Calculated properties

crystal	method	remark	reaction energy with each species adsorbed separately [eV]
Cl-transfer step from adsorbed SiCl₂CH₃ to the Ni(111) surface, SiCl₂CH₃* → SiClCH₃* + Cl*	r2SCAN+rVV10//rev-vdW-DF2	not checked against measurements	-0.63
bond scission in adsorbed AlH₂(N(CH₃)₃) yielding the adsorbates AlH₂ and N(CH₃)₃ on the Mo(110) facet	RPBE//rev-vdW-DF2	this method puts whole depositions too far uphill	0.77